Computed values

r2SCAN meta-GGA predicts that Sn$_2$GeSi$_2$C (Cm, No. 8) (remark: doubtful: the cell and its end members may not have kept one structure) has an energy of mixing ΔE$_{mix}$ (reference states: Ge$_3$Si$_2$C and Sn$_3$Si$_2$C, both in space group Cm) of 51.67 meV/atom.